Simulation summary

According to harmonic transition-state theory on RPBE//rev-vdW-DF2, the loss of one H atom from adsorbed CH2CH to the Si/Ti-terminated Ti5Si3(0001) surface, leaving C2H2* and H* (remark: the program warned about an electronic state; no saddle, as the path falls straight to the products) has a log10 of the backward rate constant in s⁻¹ (300 °C, per site at unit coverages) of -3.2. According to r2SCAN, an O atom (bonded to 3 In and 1 Zn; 2.94 Å from the defect) at an O vacancy (charge 0; the missing O was bonded to 3 In and 1 Zn; nearest metals In at 2.0 Å, In at 2.1 Å, In at 2.5 Å, Zn at 2.8 Å and In at 3.0 Å) in In-Zn-O in the amorphous phase (In:Zn at. ratio 2:1) (remark: not checked against measurements; a learned potential made the glass; it may ionize in a larger cell; with the core hole its sign may differ) has an initial-state O 1s binding-energy shift (relative to its element's mean in the defect-free film) of 0.22 eV and an initial-state O 1s binding-energy shift (relative to the same atom without the defect) of 0.04 eV. At the r2SCAN level, the silver interstitial in rhombohedral perovskite LAO (remark: the guest may have taken a host atom's site) shows a distance from the Ag atom to its nearest neighbour, O (charge -1) of 2.28 Å. According to PBEsol on HSE06 geometries, Be on Al's site next to interstitial H in wurtzite AlN in P63mc (charge -1, spin 1/2, about Cs symmetry, nucleus: Al with 4 N at 1.90 to 1.92 Å and 1 H at 2.05 Å, 2.05 Å from the atom with the most spin) (remark: this charge is never the stable one; the isotropic part lacks core polarization) has an isotropic ²⁷Al hyperfine coupling a of -3.12 MHz and an axial ²⁷Al hyperfine coupling b (A∥ = a + 2b) of 1.82 MHz. At the HSE06 on r2SCAN geometries level, an O vacancy holding one H (charge 0; as H on metal; the missing O was bonded to 2 Ga and 1 Zn; nearest metals Ga at 1.5 Å, Zn at 2.0 Å, In at 3.0 Å, Zn at 3.2 Å and Zn at 3.3 Å) in amorphous multicomponent oxide with In, Ga and Zn cations in a mole ratio of 1:1:2 (remark: not checked against measurements; a learned potential made the glass; this form is never the stable one in HSE06) shows a standard deviation of the whole ESR pattern from In, Ga and H hyperfine splittings of 137.1 mT, a standard deviation of the whole ESR pattern from In, Ga and H hyperfine splittings (without the nucleus that adds most) of 10.6 mT and a participation ratio of the spin (as a share of a cell of about 160 atoms) of 0.024. At the RPBE level, Ir3Li in Imm2, No. 44 (remark: not checked against measurements) shows a squared Drude plasma energy (along a) of 53.5 eV², a squared Drude plasma energy (along b) of 20.2 eV² and a squared Drude plasma energy (along c) of 28.8 eV². At the PBEsol level, the band of the symmetric C-H stretch of CH3 bonded to three Ru (one mode per cell) at the reacting site after the step OMe* → O* + CH3* (earlier: OMe is adsorbed alone) on bare Ru(0001) (1.0 nm² cell) (remark: the product may have lower forms) shows a mean length of the stretching bonds of 1.133 Å. At the r2SCAN level, beryllium interstitial in amorphous Ru70Ta30 (largest interstitial voids as initial sites, relaxed, arithmetic mean over sites) (remark: a learned potential made the glass) shows a magnetic moment of Be (at the easiest hop's saddle) of 0 μB and a distance from Be to its nearest atom (at the easiest hop's saddle) of 2.15 Å. At the HSE06 on r2SCAN geometries level, an In atom (bonded to 5 O; 2.90 Å from the defect) at interstitial H (charge +1; as a hydroxyl; nearest metals In at 2.4 Å, In at 2.4 Å, In at 2.8 Å, In at 2.9 Å and In at 2.9 Å) in In-Ga-O in the amorphous phase (In:Ga at. ratio 3:1) (remark: such values missed their lab check, which had only other elements; a learned potential made the glass) shows a quadrupole coupling C_Q of ¹¹⁵In of -104 MHz. According to harmonic transition-state theory on RPBE//rev-vdW-DF2, CH2CO* → CH2* + CO* on Al/Ru-terminated RuAl(110) (remark: the saddle is mainly another motion than the bond's breaking) has a log10 of the forward rate constant in s⁻¹ (200 °C) of 9.0, a log10 of the forward rate constant in s⁻¹ (300 °C) of 9.8, a log10 of the forward rate constant in s⁻¹ (400 °C) of 10.3, a log10 of the backward rate constant in s⁻¹ (300 °C, per site at unit coverages) of 0.1 and a log10 of the reaction probability per collision from the gas (300 °C) of 0.0. According to transition-state theory on HSE06-D3(BJ)//r2SCAN+rVV10, the etch step (*Si)3SiH + NF2(g) → (*Si)3Si• + NHF2(g) (NF2• taking H) on Si(111) with a monolayer of H (one on each outermost Si atom) (supercell cross-section 1.15 nm²) (remark: this method missed its lab check on barriers; semilocal DFT tends to lower or remove radicals' barriers) has a log10 of the rate of crossing the barrier in s⁻¹ (from the gas at 1 Torr, per free site, 25 °C) of -4.8, a log10 of the rate of crossing the barrier in s⁻¹ (from the gas at 1 Torr, per free site, 250 °C) of -1.6, a log10 of the rate of crossing the barrier in s⁻¹ (from the gas at 1 Torr, per free site, 600 °C) of 0.2 and a log10 of the rate constant of crossing the barrier in s⁻¹ (from the adsorbed state, 25 °C) of 4.1. At the ωB97M-V//ωB97X-D3(BJ) level, the homogeneous gas reaction in which Rh(CH2CHCH2)(CO) oxidatively adds N2H4 to afford Rh(CH2CHCH2)(NH2)2(CO) (remark: spin-contaminated) shows a Eckart tunneling factor at the highest transition state (100 °C) of 1.7, a Eckart tunneling factor at the highest transition state (200 °C) of 1.4, a Eckart tunneling factor at the highest transition state (300 °C) of 1.2 and a Eckart tunneling factor at the highest transition state (400 °C) of 1.2. According to RPBE//rev-vdW-DF2, NH2 on PF3-precovered Mo(110) (3.6 PF3/nm²) (cell cross-section 1.12 nm^2) (remark: the same calculation in rev-vdW-DF2 missed its lab check on clean surfaces) has a formation energy (against NH3(g) and H2(g)) of -0.96 eV and a change in adsorption energy from the clean surface (positive if weaker) of -0.23 eV. According to HSE06 ΔSCF on r2SCAN geometries, Se on C's site in 4H-SiC in P63mc (4H polytype, charge 0, on the C site with 4 Si at 1.88 to 1.90 Å, atom: Se with 4 Si at 2.24 to 2.47 Å, part of the defect) (remark: such values missed their lab check, which had only other elements) has a core-level Se 3d binding-energy shift (relative to Se on C's site at charge +2) of -1.34 eV. At the r2SCAN+rVV10 level, the band of the O-H stretch of hydrogen-bonded OH bonded to two Hf (the lower in wavenumber of 2 such; one mode per cell) at the reacting site after the step O-H* + O-Hf(OH)3* → (O)2Hf(OH)2* + H2O (earlier: HfCl4 binds at O-H and loses Cl as HCl, then H2O replaces the grafted group's Cl with OH, releasing HCl (three times)) on hydroxylated m-HfO2(-111) with 2.3 terminal and 2.3 bridging OH groups per nm² (supercell cross-section 1.3 nm²) (remark: such values missed their lab check in r2SCAN+rVV10; the product may have lower forms; rough for a hydrogen-bonded group) shows an anharmonic wavenumber (Morse estimate) of 2822 cm-1. According to r2SCAN+rVV10, AlN:Mg (layered hexagonal, planarity enforced, Mg = 6.25% of cations, compensating V_N = 2.08% of N sites) (0 GPa, Al45Mg3N47 quasirandom supercell, single configuration) has a volume per cation site of 19.67 Å³ and a c/a ratio of 1.246. According to LAK on r2SCAN geometries, an O atom (bonded to 4 Zn at 1.90 to 2.10 Å) in amorphous multicomponent oxide with In, Ga and Zn cations in a mole ratio of 2:1:3 (non-defective cell, melt-quench realization 4) (remark: such values missed their lab check; a learned potential made the glass) has a quadrupole coupling C_Q of ¹⁷O of 3.95 MHz. At the rev-vdW-DF2 level, the reaction Al(iPr-amd)I* → AlI* + iPr-amd* on Al-terminated NiAl(100) (iPr-amd: N,N'-diisopropylacetamidinate) (remark: this method puts whole depositions too far uphill) shows a reaction energy (each species adsorbed separately) of -0.41 eV. According to ωB97M-V/C-PCM//B3LYP-D4, Si–Si bond scission by aqueous OH⁻ in SiF3-Si(GeH3)3 (SiGe cluster model) (explicit solvation by 3 further H2O, 1 mol dm⁻³ etchant, by an associative mechanism) (remark: this method missed its lab check; the change with temperature is unreliable) has a log10 of the Eyring rate per bond in s⁻¹ (80 °C, 1 mol/L of etchant) of 5.3. At the HSE06 on r2SCAN geometries level, a Ga atom (bonded to 4 O; 3.55 Å from the defect) at an O vacancy (charge 0; the missing O was bonded to 3 Ga; nearest metals Ga at 1.5 Å, In at 2.2 Å, Ga at 2.8 Å, Ga at 2.9 Å and Ga at 3.4 Å) in amorphous In-Ga oxide (In:Ga = 1:2) (remark: such values missed their lab check; a learned potential made the glass; the sign means little, as η is near 1) shows a quadrupole coupling C_Q of ⁷¹Ga of -18.2 MHz. According to harmonic transition-state theory on optB88-vdW//rev-vdW-DF2, the reaction Ti(HN(CH3)2)(N(CH3)2)2CpN* → Ti(N(CH3)2)2CpN* + HN(CH3)2* on N/Ti-terminated TiN(100) (remark: the same calculation in rev-vdW-DF2 missed its lab check on barriers; only an estimate, as no saddle converged) has a log10 of the forward rate constant in s⁻¹ (200 °C) of 9.4, a log10 of the forward rate constant in s⁻¹ (300 °C) of 9.9, a log10 of the forward rate constant in s⁻¹ (400 °C) of 10.3 and a log10 of the backward rate constant in s⁻¹ (300 °C, per site at unit coverages) of 0.7. According to TASK, a Si vacancy defect near the (001) Si/Si2N2O interface (9.0 Å from interface 2 into the Si, bonded to 4 Si atoms) (remark: one site in one model; one charge is only metastable; a nearby site is lower; a lower state of another sort isn't counted; the same calculation in HSE06 missed its lab check) has a transition level above valence band of Si (+2/+1) of -0.32 eV. According to RPBE//rev-vdW-DF2, the reaction Ir(MeCp)(chd)* + O* → Ir(cyclo[C(CH2)CHCHCHCH])(chd)* + OH* on Ir(211) precovered with 7.7 O per nm² (1.82 nm² cell, chd: 1,3-cyclohexadiene) (remark: the barrier may be too low, as DFT didn't follow the whole path; it binds differently on the clean surface; the clean surface's cell may differ in width) has an energy of the transition state less that on the clean surface, both relative to the gas of 2.86 eV. At the r2SCAN+rVV10 level, a shorted capacitor of polar (Pca21) Hf0.5Zr0.5O2 (001) on Ti-ended TiN(111) and under Nb-ended NbN(111) (8 cation planes thick, ordered alloy, rock-salt TiN and rock-salt NbN strained to fit the film, abrupt single-domain model, polarization counted from cubic fluorite) (remark: not checked against measurements; an electrode reconstructed) shows an energy difference between the polarities (polarized up minus down) of -0.41 J/m² and a voltage on the top electrode that makes both polarities equally stable (to first order) of 0.43 V. At the LAK on r2SCAN geometries level, an O atom (bonded to 2 In and 2 Zn; 3.73 Å from the defect) at interstitial H (charge -1; as a hydroxyl; nearest metals Zn at 2.5 Å, Zn at 2.5 Å, Zn at 2.6 Å, Zn at 2.7 Å and In at 2.9 Å) in In-Zn-O in the amorphous phase (In:Zn at. ratio 1:5) (remark: such values missed their lab check; a learned potential made the glass; it may ionize in a larger cell; metals trap two of the electrons, and in HSE06 such forms are almost never as stable as charge +1; includes a lasting rearrangement of the glass) shows a quadrupole coupling C_Q of ¹⁷O of 2.00 MHz. At the ωB97M-V/SMD//B3LYP-D4 level, the Hf-O hydrolysis step in acidic wet etching of HfO2 (modeled by the Hf(OH)3-OHf(OH)3 cluster) with aqueous H3O⁺ (microsolvated by 6 additional H2O, c(etchant) = 1 mol/L, bond hydrolysis) (remark: this method missed its lab check; the metal has fewer neighbors than in many solids, so may react far more easily than its film; the metal may hold too few waters; ωB97M-V's barriers on metals are below measured ones; forms with a further bridge, which can be much lower, were left out) shows a Gibbs energy barrier at 25 °C (largest rise from the reactants or any minimum reached first) of 62.3 kJ/mol and a log10 of the Eyring rate per bond in s⁻¹ (25 °C, 1 mol/L of etchant) of 1.9. At the RPBE level, an interstitial phosphorus impurity at the Σ3 (111)[1-10] symmetric tilt grain boundary in body-centered cubic tungsten (boundary area 0.17 nm² per phosphorus atom, laterally clamped tension normal to the boundary at 0 K, bicrystal with 30 sites, least width 4.5 Å, boundary spacing 14 Å, clean bicrystal length as gauge length, tension counted positive) shows a normal stress (at 15% strain) of 23.3 GPa. At the HSE06 level, the tantalum interstitial in gallium(III) arsenide (GaAs) (charge +1, spin 1, about C3v symmetry, nucleus: Ta with 4 Ga at 2.52 to 2.70 Å and 6 As at 2.83 to 2.89 Å, part of the defect and with the most spin) (remark: transition-metal guests' couplings missed their lab check; much of the isotropic part may be the PAW potential's error; the PAW potential made test molecules' isotropic parts too large; the orbital term is left out, and may be large; the isotropic part lacks core polarization; in a test radical the isotropic part was over 25% off the all-electron value) shows an isotropic ¹⁸¹Ta hyperfine coupling a of -160 MHz. At the HSE06 on r2SCAN geometries level, an O atom (bonded to 1 In and 2 Ga; to 3 Ga without the defect; 2.73 Å from the defect) at an O vacancy holding one H (charge +1; as H on metal; the missing O was bonded to 1 In and 2 Ga; nearest metals Ga at 1.8 Å, In at 2.3 Å, Ga at 3.0 Å, Ga at 3.6 Å and Ga at 3.7 Å) in amorphous In-Ga oxide (In:Ga = 1:5) (remark: such values missed their lab check; a learned potential made the glass; includes a lasting rearrangement of the glass; the sign means little, as η is near 1) shows a quadrupole coupling C_Q of ¹⁷O of 5.95 MHz. At the r2SCAN molecular dynamics level, the recoil ejection of AlCl from the surface of OH-terminated a-Al2O3, reconstructed, with 5.4 Cl/nm² substituted for OH (kick along the outward normal to the group fragment of 1 Al and 1 Cl as a whole with ligands that it shared with its neighbours, which has 3 Al-O and 1 Cl-Al bonds to the surface and whose Al lies 3.80 Å below the highest atom, 1.11 nm² cell at 0 K, one trajectory after a recoil of 28.84 eV) (remark: a learned potential made the glass) shows a rise of the fragment of 1 Al and 1 Cl (at 103.03 fs) of 6.52 Å. According to PBE0-D3(BJ) on r2SCAN+rVV10 geometries, the reaction Ga-O + HF → Ga-F + H-O of one molecule with one Ga-O bond in amorphous-phase Ga2O3 (attack on the Ga of an GaO4 unit at one 1.84 Å bond chosen for a low saddle point, leaving O shared by 3 Ga at 94° and 118° to that bond) (remark: the same calculation in r2SCAN+rVV10 missed its lab check on reaction energies; a learned potential made the glass; other bonds change too; the search is unsure in glasses with a metal; the attacked bond doesn't fully break) has a reaction energy (from the free gas and the empty glass, negative if favourable) of -0.81 eV. At the level of a collision-limit estimate on ωB97M-V//PBE0-D3(BJ) with Lindemann falloff, the gas-phase reaction CF2C(OH)CHC(CF3)OH → CF3C(O)CHC(CF2)OH + H (remark: not checked against measurements) shows a log10 of an upper bound on the rate constant in s⁻¹ (300 °C, in 100 Pa of N2) of -9.9.